DFT results

Compound  System  Theory  Remark  ¹⁷O quadrupolar coupling constant C_Q [MHz]  η$_Q$
amorphous InGaZnO4 of low density (4.75 g/cm³)  O atom (bonded to 1 In and 2 Ga; 3.91 Å from the defect) at interstitial H (charge -1; as a hydroxyl; nearest metals Zn at 2.5 Å, In at 2.6 Å, Zn at 2.6 Å, In at 3.0 Å and Zn at 3.0 Å)  r2SCAN meta-GGA  such values missed their lab check; a learned potential made the glass; it may ionize in a larger cell; metals trap two of the electrons, and in HSE06 such forms are almost never as stable as charge +1  5.30  0.25